Computed values

ReSr₂NaN₄ (P2₁/m, no. 11)
functional: r2SCAN
Re–N nearest-neighbor distance: 1.80 angstrom
Na–N nearest-neighbor distance: 2.32 angstrom
Sr–N nearest-neighbor distance: 2.59 angstrom

InY₄Te₃ (Cmmm, no. 65)
functional: r²SCAN+rVV10
CIELAB lightness L*: 65
CIELAB red-green coordinate a*: 1
color parameter b*: 6
CIELAB chroma: 6

YSc4Zr (Amm2)
functional: r2SCAN
remark: metallic, and in good metals electrons carry most of the heat
bulk-to-shear modulus ratio: 1.70
P-wave velocity V_P: 5.15 km/s
transverse speed of sound: 2.96 km/s
mean sound velocity v_m: 3.29 km/s
Debye temperature θ_D: 331 K
κ_L,min: 0.71 W m⁻¹ K⁻¹

CuF₂ (C2/m, no. 12)
functional: r2SCAN
hull distance: 57 meV/atom
cohesion energy: 3.66 eV atom⁻¹
mass per unit volume: 5.03 g/cm^3
experiment: CuF2 (P21/c): cohesive energy = 3.55 eV per atom (heats of formation), density = 4.85 g/cm³

VGdB₄ (Pbam, no. 55)
functional: r2SCAN
size of the V NMR quadrupolar coupling C_Q: 6.70 MHz
V NQR frequency ν_NQR (highest line): 1.31 MHz

CoLi₂Rb₂O₄ (P-1, no. 2)
functional: HSE06
maximum magnitude of the atomic-sphere moment μ(Co): 3.04 Bohr magnetons
maximum magnitude of the atomic-sphere moment μ(O): 0.47 Bohr magnetons

Au₂AgIrBa₆ (R3, no. 146)
functional: r2SCAN
shear modulus μ: 8.7 GPa
elastic modulus: 22.8 GPa
ν: 0.31
mass per unit volume: 5.91 g/cm^3
K: 19.8 GPa
universal elastic anisotropy index: 0.35

ZnAgSr₄ (P4/mmm, no. 123)
functional: r2SCAN
real part of the dielectric function at 633 nm: -9.2
ε″(633 nm): 7.1